GeSb2Se4 in R-3m, rhombohedral, -0.75% uniaxial strain along [0001] by rVV10 => energy relative to the unstrained cell 0.192 meV/atom, uniaxial stress, positive in tension -0.311 GPa
RbKLi2Se2 in P4mm by HSE06 => theoretical band gap 3.39 eV
Cs2AgTaSe4 in Fddd, orthorhombic by r2SCAN => lowest optical phonon at the zone centre (negative if imaginary) 13.24 cm⁻¹
LaAuSe2 in Pnnm, orthorhombic by HSE06 => theoretical band gap 2.31 eV
Mg2BN2I in C2/c, monoclinic by PBEsol (remark: without LO-TO splitting) => highest zone-center phonon 1696 cm-1
Ta2NbRu in P4/mmm by HSEsol+SOC => volume 16.2 Å³/atom
AuScS2 in R-3m, rhombohedral by r2SCAN+rVV10 => theoretical band gap 1.32 eV
HfRuIrSi2 in I-4m2, tetragonal by MACE-MPA-0 (machine-learned potential) => shear modulus (Hill average) 81.40 GPa, Young's modulus (Hill average) 218.5 GPa, elastic constant C11 333.8 GPa, elastic constant C12 173.3 GPa, elastic constant C13 170.2 GPa, elastic constant C33 383.6 GPa